Computed values

Formula & System & Functional & Remark & Arrhenius activation energy at 400 °C, relative to the adsorbed state [eV] & log10 A (s⁻¹), reaction from the adsorbed state, 400 °C & Base-10 logarithm of the unimolecular rate constant from the adsorbed state in s⁻¹ at 400 °C & Common logarithm of the rate coefficient for the reverse process (per second) at 400 °C & log10 of the reaction probability at 400 °C \\
\hline
a-SiO$_{2}$ with a surface OH coverage of 4.1 per nm² & reaction O-H* + MoO2Cl2 → O-MoO2Cl* + HCl at a full inhibitor layer of dichlorodimethylsilane (bound by SiMe2Cl2 + H* → SiC2H6Cl* + HCl; 2.8 per nm²), less one molecule per cell,, surface cell area 1.45 nm², p = 10 Pa & transition-state theory on r2SCAN+rVV10 & not checked against measurements; one patch of a glass that a learned potential made; the slab has a lower form; with estimated vibrations & 0.93 & 13.2 & 6.3 & 9.5 & -6.1 \\